First-principles data

free pair of neutral carbon and indium atoms, lowest electronic state found, relative to the separated-atom limit by scalar-relativistic LDA (remark: not checked against measurements) → two-body interaction energy at 1 Å separation 45.90 eV, two-body interaction energy at 1.1 Å separation 28.64 eV, two-body interaction energy at 1.2 Å separation 17.40 eV, two-body interaction energy at 1.3 Å separation 9.966 eV, two-body interaction energy at 1.4 Å separation 5.037 eV, two-body interaction energy at 1.5 Å separation 1.819 eV